Relaxed structures from a DFT study of S on C's site at the Lomer edge dislocation in C (Fd-3m)

They can include metastable forms and reference structures, such as a clean host or a free molecule. Learned potentials proposed many of the starting structures, and made any amorphous part.

The defect in the dipole's cell (C559S), relaxed in r2SCAN:
560
Lattice="12.608 -12.6352 -1.2587 12.6073 12.6352 1.2585 0 0 10.0687" pbc="T T T"
C 12.612 -11.271 -0.001
C 13.983 -10.379 -0.001
C 11.478 -10.332 -0.001
C 12.908 -7.667 -0.001
C 15.446 -7.688 -0.001
C 7.946 -7.615 -0.001
C 10.431 -7.639 -0.001
C 9.211 -6.764 -0.001
C 11.684 -6.762 -0.001
C 14.19 -6.771 0
C 16.753 -6.781 -0.001
C 5.482 -4.238 -0.001
C 7.962 -4.238 -0.001
C 10.397 -4.136 -0.001
C 12.866 -4.071 0
C 15.412 -4.031 0
C 18.017 -3.968 0
C 20.642 -3.968 0
C 6.722 -3.438 -0.001
C 4.311 -3.308 0
C 9.133 -3.308 -0.001
C 11.557 -3.192 0
C 14.063 -3.148 0
C 16.65 -3.085 0
C 22.009 -3.085 0
C 19.33 -2.994 -0.001
C 5.922 -0.849 -0.001
C 7.521 -0.849 -0.001
C 0.981 -0.473 -0.001
C 3.495 -0.547 -0.001
C 9.949 -0.547 -0.001
C 12.462 -0.473 -0.001
C 14.998 -0.421 -0.001
C 23.661 -0.421 -0.001
C 17.611 -0.3 -0.005
C 21.048 -0.3 -0.005
C 12.468 -12.159 1.258
C 14.067 -9.485 1.258
C 11.562 -9.442 1.261
C 12.869 -8.563 1.259
C 15.414 -8.6 1.258
C 10.401 -8.502 1.266
C 6.722 -5.914 1.26
C 9.218 -5.904 1.258
C 11.685 -5.877 1.258
C 14.19 -5.862 1.258
C 16.753 -5.851 1.258
C 19.33 -5.845 1.258
C 5.471 -5.075 1.258
C 7.973 -5.075 1.258
C 10.432 -5.008 1.256
C 12.907 -4.968 1.257
C 15.446 -4.944 1.258
C 18.035 -4.902 1.258
C 6.722 -2.627 1.257
C 4.376 -2.44 1.257
C 9.067 -2.44 1.257
C 11.467 -2.298 1.257
C 13.979 -2.252 1.258
C 16.584 -2.177 1.258
C 22.075 -2.177 1.258
C 19.33 -2.067 1.258
C 5.636 -1.677 1.257
C 7.807 -1.677 1.257
C 3.314 -1.435 1.257
C 10.129 -1.435 1.257
C 12.604 -1.359 1.257
C 15.14 -1.305 1.258
C 23.519 -1.305 1.258
C 17.78 -1.176 1.258
C 20.879 -1.176 1.258
C 5.168 1.189 1.258
C 8.275 1.189 1.258
C 2.535 1.311 1.258
C 10.908 1.31 1.258
C 13.439 1.364 1.258
C 15.902 1.444 1.258
C 22.757 1.445 1.258
C 18.189 1.659 1.258
C 20.469 1.659 1.258
C 6.721 2.075 1.258
C 3.976 2.185 1.258
C 9.467 2.185 1.258
C 12.068 2.256 1.258
C 14.573 2.303 1.258
C 16.96 2.452 1.258
C 21.699 2.452 1.258
S 19.329 2.859 1.258
C 5.427 4.906 1.258
C 8.016 4.906 1.258
C 10.605 4.948 1.258
C 13.143 4.968 1.258
C 15.621 4.996 1.258
C 18.105 5.02 1.258
C 6.722 5.849 1.258
C 9.298 5.855 1.258
C 11.861 5.864 1.258
C 14.368 5.873 1.258
C 16.84 5.871 1.258
C 19.329 5.873 1.258
C 15.654 8.499 1.258
C 10.639 8.604 1.259
C 13.185 8.564 1.258
C 14.494 9.443 1.258
C 11.987 9.488 1.258
C 12.609 -11.273 2.517
C 13.982 -10.38 2.517
C 11.472 -10.335 2.519
C 12.911 -7.665 2.517
C 15.447 -7.687 2.516
C 10.44 -7.629 2.522
C 11.689 -6.757 2.518
C 14.192 -6.77 2.516
C 16.753 -6.781 2.516
C 6.722 -6.73 2.533
C 9.23 -6.733 2.53
C 5.481 -4.233 2.515
C 7.963 -4.233 2.515
C 10.399 -4.133 2.515
C 12.866 -4.07 2.516
C 15.413 -4.031 2.515
C 18.017 -3.968 2.516
C 20.642 -3.968 2.516
C 6.722 -3.435 2.515
C 4.31 -3.305 2.515
C 9.134 -3.305 2.515
C 11.558 -3.191 2.515
C 14.064 -3.147 2.515
C 16.65 -3.085 2.515
C 22.009 -3.085 2.515
C 19.33 -2.994 2.516
C 5.922 -0.849 2.516
C 7.521 -0.849 2.516
C 0.981 -0.472 2.516
C 3.495 -0.547 2.516
C 9.949 -0.546 2.516
C 12.462 -0.472 2.516
C 14.998 -0.421 2.517
C 23.661 -0.421 2.517
C 17.611 -0.3 2.521
C 21.048 -0.3 2.521
C 5 0.311 2.516
C 8.443 0.311 2.516
C 2.393 0.426 2.516
C 11.05 0.426 2.516
C 13.584 0.477 2.516
C 16.097 0.555 2.519
C 22.562 0.555 2.519
C 18.534 0.874 2.53
C 20.125 0.875 2.53
C 6.722 2.999 2.517
C 4.043 3.09 2.517
C 9.401 3.09 2.517
C 11.985 3.15 2.517
C 14.489 3.193 2.519
C 16.915 3.305 2.542
C 21.744 3.305 2.542
C 5.41 3.972 2.517
C 8.033 3.972 2.517
C 10.637 4.035 2.517
C 13.183 4.073 2.518
C 15.651 4.133 2.524
C 16.833 6.731 2.517
C 9.298 6.784 2.516
C 11.861 6.773 2.516
C 14.366 6.758 2.516
C 15.619 7.627 2.515
C 8.016 7.733 2.516
C 10.605 7.691 2.516
C 13.144 7.667 2.516
C 14.583 10.337 2.516
C 12.072 10.384 2.516
C 13.447 11.276 2.516
C 7.988 -7.553 2.554
C 18.083 4.237 2.593
C 20.575 4.237 2.593
C 19.329 3.452 2.808
C 12.468 -12.161 3.776
C 14.067 -9.485 3.775
C 11.563 -9.442 3.777
C 12.87 -8.562 3.776
C 15.414 -8.6 3.775
C 10.404 -8.5 3.78
C 6.722 -5.891 3.78
C 9.231 -5.884 3.779
C 11.689 -5.873 3.776
C 14.192 -5.861 3.775
C 16.753 -5.851 3.774
C 19.33 -5.846 3.775
C 5.466 -5.061 3.777
C 7.978 -5.061 3.777
C 10.44 -4.996 3.777
C 12.91 -4.965 3.775
C 15.447 -4.945 3.774
C 18.035 -4.903 3.774
C 6.722 -2.625 3.774
C 4.376 -2.438 3.774
C 9.068 -2.438 3.774
C 11.468 -2.297 3.774
C 13.978 -2.253 3.774
C 16.582 -2.182 3.774
C 22.077 -2.182 3.774
C 19.33 -2.073 3.776
C 5.636 -1.675 3.774
C 7.808 -1.675 3.774
C 3.314 -1.433 3.774
C 10.129 -1.433 3.774
C 12.604 -1.359 3.774
C 15.138 -1.308 3.775
C 23.521 -1.308 3.775
C 17.774 -1.186 3.777
C 20.885 -1.186 3.777
C 5.168 1.189 3.775
C 8.276 1.189 3.775
C 2.534 1.31 3.775
C 10.909 1.31 3.775
C 13.443 1.362 3.776
C 15.916 1.435 3.782
C 22.742 1.435 3.782
C 18.241 1.672 3.817
C 20.418 1.672 3.817
C 6.721 2.075 3.775
C 3.976 2.185 3.775
C 9.467 2.185 3.775
C 12.069 2.255 3.775
C 14.579 2.3 3.778
C 16.98 2.437 3.794
C 21.679 2.437 3.794
C 5.427 4.906 3.775
C 8.016 4.906 3.775
C 10.604 4.948 3.775
C 13.14 4.97 3.776
C 15.612 5.006 3.781
C 18.063 5.082 3.813
C 6.722 5.849 3.775
C 9.298 5.855 3.775
C 11.859 5.865 3.775
C 14.362 5.878 3.777
C 16.821 5.902 3.789
C 15.652 8.502 3.773
C 10.638 8.604 3.774
C 13.185 8.565 3.774
C 14.493 9.445 3.773
C 11.987 9.488 3.774
C 19.329 2.611 3.919
C 12.609 -11.274 5.034
C 13.982 -10.38 5.034
C 11.473 -10.336 5.034
C 12.912 -7.665 5.034
C 15.448 -7.687 5.034
C 7.984 -7.556 5.034
C 10.441 -7.627 5.034
C 11.691 -6.756 5.034
C 14.192 -6.77 5.034
C 16.754 -6.781 5.033
C 6.722 -6.727 5.034
C 9.231 -6.732 5.034
C 5.479 -4.226 5.034
C 7.964 -4.226 5.034
C 10.402 -4.127 5.034
C 12.867 -4.069 5.033
C 15.412 -4.033 5.033
C 18.017 -3.971 5.033
C 20.642 -3.971 5.033
C 6.722 -3.43 5.034
C 4.308 -3.301 5.034
C 9.136 -3.301 5.034
C 11.56 -3.187 5.034
C 14.064 -3.148 5.033
C 16.648 -3.089 5.033
C 22.011 -3.089 5.033
C 19.33 -2.999 5.033
C 5.922 -0.848 5.034
C 7.521 -0.848 5.034
C 0.982 -0.473 5.034
C 3.495 -0.546 5.034
C 9.948 -0.546 5.034
C 12.461 -0.473 5.034
C 14.994 -0.427 5.035
C 23.665 -0.426 5.034
C 17.601 -0.321 5.04
C 21.058 -0.321 5.04
C 5 0.312 5.034
C 8.443 0.311 5.034
C 2.393 0.426 5.034
C 11.05 0.426 5.034
C 13.583 0.474 5.034
C 16.094 0.544 5.036
C 22.564 0.544 5.036
C 18.524 0.83 5.049
C 20.135 0.83 5.049
C 6.722 2.999 5.034
C 4.043 3.09 5.034
C 9.4 3.09 5.034
C 11.984 3.15 5.034
C 14.489 3.193 5.035
C 16.912 3.307 5.045
C 21.747 3.307 5.045
C 5.41 3.972 5.034
C 8.033 3.972 5.034
C 10.637 4.035 5.034
C 13.181 4.073 5.034
C 15.647 4.135 5.038
C 9.298 6.784 5.033
C 11.859 6.774 5.033
C 14.361 6.763 5.034
C 16.82 6.751 5.038
C 15.611 7.639 5.035
C 8.016 7.732 5.033
C 10.604 7.691 5.033
C 13.141 7.67 5.033
C 14.583 10.338 5.033
C 12.073 10.382 5.033
C 13.447 11.276 5.033
C 19.329 3.436 5.101
C 18.083 4.237 5.06
C 20.575 4.237 5.06
C 12.468 -12.161 6.292
C 14.067 -9.485 6.292
C 11.563 -9.442 6.29
C 12.87 -8.562 6.292
C 15.414 -8.6 6.292
C 10.404 -8.5 6.288
C 6.722 -5.891 6.287
C 9.231 -5.884 6.288
C 11.689 -5.873 6.292
C 14.192 -5.862 6.292
C 16.753 -5.852 6.292
C 19.33 -5.846 6.292
C 5.466 -5.061 6.29
C 7.978 -5.061 6.29
C 10.44 -4.996 6.291
C 12.91 -4.966 6.292
C 15.446 -4.945 6.292
C 18.035 -4.904 6.292
C 6.722 -2.625 6.293
C 4.376 -2.438 6.293
C 9.068 -2.438 6.293
C 11.467 -2.297 6.293
C 13.977 -2.255 6.292
C 16.579 -2.189 6.292
C 22.08 -2.189 6.292
C 19.33 -2.079 6.292
C 5.636 -1.675 6.293
C 7.807 -1.675 6.293
C 3.314 -1.434 6.293
C 10.129 -1.433 6.293
C 12.603 -1.36 6.293
C 15.135 -1.311 6.292
C 23.523 -1.311 6.292
C 17.766 -1.198 6.292
C 20.892 -1.198 6.292
C 5.168 1.189 6.293
C 8.275 1.189 6.293
C 2.535 1.31 6.293
C 10.909 1.31 6.292
C 13.442 1.361 6.292
C 15.916 1.432 6.292
C 22.743 1.432 6.292
C 18.241 1.667 6.292
C 20.417 1.667 6.292
C 6.721 2.075 6.292
C 3.976 2.185 6.292
C 9.467 2.185 6.292
C 12.069 2.255 6.292
C 14.578 2.299 6.292
C 16.979 2.434 6.292
C 21.68 2.435 6.292
C 19.329 2.62 6.292
C 5.427 4.906 6.292
C 8.016 4.906 6.292
C 10.603 4.948 6.292
C 13.139 4.97 6.292
C 15.61 5.008 6.292
C 18.068 5.079 6.292
C 6.722 5.849 6.292
C 9.297 5.855 6.292
C 11.859 5.865 6.292
C 14.36 5.879 6.292
C 16.82 5.904 6.292
C 15.648 8.508 6.292
C 10.639 8.602 6.291
C 13.184 8.566 6.292
C 14.491 9.448 6.292
C 11.987 9.487 6.292
C 12.609 -11.273 7.55
C 11.472 -10.335 7.548
C 7.988 -7.553 7.513
C 10.44 -7.629 7.545
C 11.689 -6.757 7.549
C 6.722 -6.73 7.534
C 9.23 -6.733 7.537
C 23.665 -0.426 7.55
C 17.601 -0.321 7.545
C 21.058 -0.321 7.544
C 16.094 0.544 7.548
C 22.564 0.544 7.548
C 18.524 0.83 7.535
C 20.135 0.83 7.535
C 14.489 3.193 7.549
C 16.912 3.307 7.539
C 21.747 3.307 7.539
C 19.329 3.436 7.484
C 15.647 4.135 7.546
C 18.083 4.237 7.525
C 20.575 4.237 7.525
C 16.82 6.751 7.546
C 15.611 7.639 7.549
C 13.982 -10.38 7.55
C 12.911 -7.665 7.55
C 15.447 -7.687 7.551
C 14.192 -6.77 7.551
C 16.753 -6.781 7.551
C 5.481 -4.233 7.552
C 7.963 -4.233 7.552
C 10.399 -4.133 7.552
C 12.866 -4.071 7.552
C 15.412 -4.033 7.552
C 18.017 -3.971 7.551
C 20.642 -3.971 7.551
C 6.722 -3.435 7.552
C 4.31 -3.306 7.552
C 9.134 -3.306 7.552
C 11.557 -3.191 7.552
C 14.063 -3.149 7.552
C 16.648 -3.089 7.552
C 22.011 -3.09 7.552
C 19.33 -2.999 7.551
C 5.922 -0.849 7.552
C 7.521 -0.849 7.552
C 0.982 -0.473 7.551
C 3.495 -0.547 7.552
C 9.948 -0.547 7.551
C 12.461 -0.473 7.551
C 14.994 -0.426 7.55
C 5 0.311 7.551
C 8.443 0.311 7.551
C 2.393 0.426 7.551
C 11.05 0.426 7.551
C 13.583 0.474 7.551
C 6.722 2.999 7.551
C 4.043 3.09 7.551
C 9.4 3.09 7.551
C 11.984 3.15 7.551
C 5.41 3.972 7.551
C 8.033 3.972 7.551
C 10.637 4.035 7.551
C 13.181 4.073 7.55
C 9.298 6.783 7.551
C 11.859 6.773 7.551
C 14.362 6.763 7.55
C 8.016 7.731 7.551
C 10.605 7.69 7.551
C 13.141 7.67 7.551
C 14.584 10.338 7.552
C 12.074 10.381 7.551
C 13.448 11.275 7.552
C 19.329 2.611 8.665
C 12.468 -12.159 8.809
C 14.067 -9.485 8.809
C 11.562 -9.442 8.806
C 12.869 -8.562 8.808
C 15.414 -8.6 8.809
C 10.401 -8.502 8.802
C 6.722 -5.914 8.807
C 9.218 -5.904 8.809
C 11.685 -5.878 8.81
C 14.19 -5.862 8.81
C 16.753 -5.852 8.81
C 19.33 -5.846 8.81
C 5.471 -5.075 8.81
C 7.973 -5.075 8.81
C 10.432 -5.008 8.811
C 12.907 -4.968 8.81
C 15.446 -4.945 8.81
C 18.035 -4.903 8.81
C 6.722 -2.627 8.81
C 4.376 -2.44 8.81
C 9.067 -2.44 8.81
C 11.467 -2.299 8.81
C 13.978 -2.253 8.81
C 16.582 -2.182 8.811
C 22.077 -2.182 8.811
C 19.33 -2.073 8.808
C 5.636 -1.677 8.81
C 7.807 -1.677 8.81
C 3.315 -1.435 8.81
C 10.129 -1.435 8.81
C 12.603 -1.36 8.81
C 15.138 -1.308 8.81
C 23.521 -1.308 8.81
C 17.774 -1.186 8.808
C 20.885 -1.186 8.808
C 5.168 1.189 8.81
C 8.276 1.189 8.81
C 2.534 1.31 8.809
C 10.909 1.31 8.809
C 13.443 1.362 8.809
C 15.916 1.435 8.803
C 22.742 1.435 8.803
C 18.241 1.672 8.767
C 20.418 1.672 8.767
C 6.721 2.075 8.81
C 3.976 2.185 8.81
C 9.467 2.185 8.81
C 12.069 2.256 8.809
C 14.579 2.3 8.807
C 16.98 2.437 8.791
C 21.679 2.437 8.791
C 5.427 4.906 8.81
C 8.016 4.906 8.81
C 10.604 4.948 8.81
C 13.14 4.97 8.809
C 15.612 5.006 8.804
C 18.063 5.082 8.772
C 6.722 5.849 8.81
C 9.298 5.854 8.81
C 11.859 5.865 8.809
C 14.362 5.878 8.808
C 16.821 5.902 8.795
C 15.652 8.502 8.811
C 10.639 8.602 8.811
C 13.185 8.565 8.81
C 14.493 9.444 8.811
C 11.988 9.487 8.81
C 19.329 3.452 9.777
C 16.915 3.305 10.043
C 21.744 3.305 10.043
C 18.083 4.237 9.991
C 20.575 4.237 9.991
C 5 0.311 10.068
C 8.443 0.311 10.068
C 2.393 0.426 10.068
C 11.05 0.426 10.068
C 13.584 0.476 10.068
C 16.097 0.555 10.066
C 22.562 0.555 10.066
C 18.534 0.874 10.054
C 20.125 0.874 10.054
C 6.722 2.999 10.068
C 4.043 3.09 10.068
C 9.401 3.09 10.068
C 11.985 3.151 10.068
C 14.489 3.193 10.065
C 5.41 3.972 10.068
C 8.033 3.972 10.068
C 10.637 4.035 10.068
C 13.183 4.073 10.067
C 15.651 4.133 10.06
C 16.833 6.731 10.068
C 9.298 6.784 10.069
C 11.861 6.773 10.069
C 14.366 6.758 10.069
C 15.619 7.627 10.07
C 8.016 7.732 10.069
C 10.605 7.69 10.069
C 13.144 7.667 10.069
C 14.584 10.337 10.069
C 12.073 10.382 10.069
C 13.448 11.275 10.069
